With WC, we obtain for Ba3In4Sr2(10-11) (#164) (9.2 Å film) (remark: doubtful: it includes the strain energy of another functional's geometry) a γ_surf of 0.73 J/m².
Calculations on CoNi2Zn(10-10) (#166) (3.6 Å film) with GGA-PBEsol yield a γ_surf of 2.15 J/m².